r²SCAN ΔSCF run on monoclinic zirconium dioxide, complex of interstitial O and Cl replacing O, charge -1, on the O site with 3 Zr at 2.05 to 2.16 Å, atom: Cl with 4 Zr at 2.47 to 2.84 Å and 10 O at 2.53 to 3.05 Å, part of the defect (remark: such values missed their lab check, which had only other elements) finished: Cl 2p BE shift referenced to the chlorine-on-oxygen defect with charge +1 = -0.64 eV, Cl 2p BE shift due to initial-state effects, relative to the Cl-on-O defect at q = +1 = -0.54 eV, final-state relaxation contribution to the Cl 2p BE shift (reference: Cl on the O sublattice at charge +1) = -0.10 eV
HSE06 ΔSCF on r²SCAN geometries run on w-aluminum nitride, Cl replacing N, charge 0, atom: Cl with 4 Al at 2.12 to 2.36 Å and 3 N at 2.73 Å, part of the defect (remark: such values missed their lab check, which had only other elements) finished: Cl 2p BE shift referenced to the chlorine-on-nitrogen defect with charge +2 = -2.63 eV
HSE06 ΔSCF on r²SCAN geometries run on c-silicon, complex of a Cl interstitial defect and substitutional S, charge +1, atom: Cl with 1 Si at 2.05 Å and 1 S at 2.63 Å, part of the defect (remark: such values missed their lab check, which had only other elements; one k-point can split like atoms by about 0.3 eV) finished: ΔEB(Cl 2p) relative to Cl_i (q = +1) = -1.22 eV
r²SCAN ΔSCF run on tungstenite (tungsten disulphide) (No. 194), complex of a vacancy on the S sublattice and Cl replacing S, 2H polytype, at the measured lattice, charge -1, atom: Cl with 3 W at 2.43 to 2.44 Å and 2 S at 3.10 Å, part of the defect (remark: such values missed their lab check, which had only other elements) finished: Cl 2p BE shift referenced to the chlorine-on-sulfur defect with charge +1 = -1.13 eV, Cl 2p BE shift due to initial-state effects, relative to the Cl-on-S defect at q = +1 = -1.13 eV, final-state relaxation contribution to the Cl 2p BE shift (reference: Cl on the S sublattice at charge +1) = 0.00 eV
r²SCAN ΔSCF run on 4H-silicon carbide, complex of a F interstitial defect and Cl replacing C, 4H polytype, charge 0, on the C site with 4 Si at 1.88 to 1.90 Å, atom: Cl with 3 Si at 2.06 to 2.47 Å and 1 F at 2.19 Å, part of the defect (remark: such values missed their lab check, which had only other elements) finished: Cl 2p BE shift referenced to the chlorine-on-carbon defect with charge +3 = -2.21 eV, Cl 2p BE shift due to initial-state effects, relative to the Cl-on-C defect at q = +3 = -2.29 eV, final-state relaxation contribution to the Cl 2p BE shift (reference: Cl on the C sublattice at charge +3) = 0.08 eV
HSE06 ΔSCF on r²SCAN geometries run on 2H-tungsten diselenide (No. 194), complex of a vacancy on the Se sublattice and Cl replacing Se, 2H polytype, at the measured lattice, charge -1, atom: Cl with 3 W at 2.43 to 2.45 Å, part of the defect (remark: such values missed their lab check, which had only other elements) finished: Cl 2p BE shift referenced to the chlorine-on-selenium defect with charge +1 = -1.05 eV
HSE06 ΔSCF on r²SCAN geometries run on sapphire (aluminum oxide), complex of a H interstitial defect and Cl replacing O, charge +2, atom: Cl with 3 Al at 2.13 to 2.23 Å and 6 O at 2.64 to 2.71 Å, part of the defect (remark: such values missed their lab check, which had only other elements) finished: Cl 2p BE shift referenced to the chlorine-on-oxygen defect with charge +1 = -0.56 eV